Crystal & Space group & System & Functional & Remark & Result & measured \\
\hline
LuCu2InO4 & P-3m1 & - & PBEsol & - & E$_{form}$ -1.76 eV atom⁻¹ & - \\
Cl–Si(O)(O)–S–Si–OH dimers at −1.2% strain & - & - & r2SCAN ΔSCF with a full core hole & - & shift of the oxygen 1s core level -0.12 eV; Si 2p core-level shift of the right atom 1.35 eV & - \\
Ti2Ge2SbSe & P4/nmm & - & r2SCAN & - & V/N 17.9 Å³/atom & - \\
orthorhombic LaTi$_3$PbBi$_3$ intermetallic & Fmmm, orthorhombic & - & r2SCAN & - & Wulff-shape surface energy Σγ_hkl A$_{hkl}$/ΣA_hkl 0.64 J m-2; relative area of the most exposed facet family in the Wulff construction 54 %; flatness of the crystal's equilibrium form 2.4; elongation of the equilibrium crystal habit 1.03; ECS sphericity 0.80; energy of formation of a 5 nm nanocrystal -0.328 eV atom⁻¹ & - \\
hexagonal rhodium iridium boride RhIrB$_2$ & P$\bar{6}$m2, hexagonal & - & PBE & - & total magnetic moment per atom 0.00 μB per atom & - \\
trigonal PbAsO$_3$Cl & P$\bar{3}$, trigonal & - & HSE06+D3 & - & calculated bandgap 3.77 eV & - \\
Y2Co & I4/mcm & (100) surface, no spin & PBE & - & surface energy γ 0.73 J m-2 & - \\
orthorhombic HfPt$_2$ intermetallic & Pnma, orthorhombic & (013) slab & r2SCAN & - & surface energy γ 1.77 J m-2 & - \\
monoclinic CrBrCl$_2$ & C2/m, monoclinic & - & r2SCAN+rVV10 & - & E$_{form}$ -1.42 eV atom⁻¹ & - \\
Ca3(CN2)S2 & C2/m & - & r2SCAN & - & E$_{form}$ -1.71 eV atom⁻¹ & - \\
GaAs subjected to +0.4% strain with Ge impurities at a density of 1×10¹³ cm⁻³ & - & - & VASP (r2SCAN) & the next with an even envelope & energy separation to the next level 16.3 meV & - \\
GaP doped to 10^19.45 cm⁻³ with zinc, grown at 845 °C in 10^0 bar of hydrogen with the anion chemical potential a fraction 0.75 of the way from the anion-poor to the anion-rich limit, and subsequently annealed at 550 °C & - & - & our DFT code (r2SCAN) & - & log10 p (cm^-3) 19.45; acceptor binding energy 0.0431 eV; supersaturation Δμ -0.171 eV & - \\
monoclinic ordered As$_2$Te$_{0.5}$Se$_{2.5}$ & P2$_1$, monoclinic & - & HSE06 & - & calculated bandgap 1.85 eV & As2Te0.5Se2.5 (alloy, amorphous): optical gap 1.13 eV (298 K, photon energy where absorption coefficient is about 8 cm-1, optical transmission) \\
orthorhombic nickel gold antimonide NiAuSb$_2$ & Pnnm, orthorhombic & - & r2SCAN & - & V/N 20.6 Å³/atom & - \\
tetragonal NaAlH$_4$ & - & - & rev-vdW-DF2 & - & E$_{form}$ -0.19 eV atom⁻¹ & formation enthalpy -27 kcal/mol, or -0.195 eV/atom (298 K) \\
cubic Pa$_3$Np intermetallic & Pm$\bar{3}$m, cubic & - & PBE & - & V/N 24.4 Å³/atom & - \\